Computed values

RPBE gives PbSSe₂Sn₂ (space group P-3m1, #164) a softest optical mode frequency at q = 0 (negative if unstable) of -35.48 1/cm.
SCAN predicts that SSeZn₂ (space group R3m, #160) has a theoretical energy gap of 2.0 eV.
LDA predicts that B1 OZn (biaxial ε∥ = -1%, (001) plane) has an energy difference ΔE with respect to the unstrained lattice of 1.543 meV per atom and a mean biaxial stress (tension positive) of -2.740 GPa.
PBEsol predicts that HgTe₃Zn₂ (space group P3m1, #156) has a cell parameter a of 4.393 Å, a unit-cell edge length c of 10.81 Å, a crystallographic density Dx of 6.566 g/cm³ and an average distance from each atom to its closest neighbor of 2.659 Å.
EAM (force field) gives FeNiPdPt (space group Pmmm, #47) (-2% axial strain in the [001] direction) an energy difference ΔE with respect to the unstrained lattice of 1.428 meV per atom and a σ (uniaxial, tension positive) of -1.710 GPa.
PBE predicts that a sheet of S₂V has a magnetic moment of 0.3 Bohr magnetons per atom.
r2SCAN gives a sheet of Bi₄CuSnTe₈ a mean density of states in a window of roughly ±0.2 eV centred on EF of 0.309 states/eV per atom.
r2SCAN predicts that In6AlAs7 (space group Cm) (+1.6% uniaxial strain along [100], other dimensions held) has a theoretical energy gap of 0.3 eV.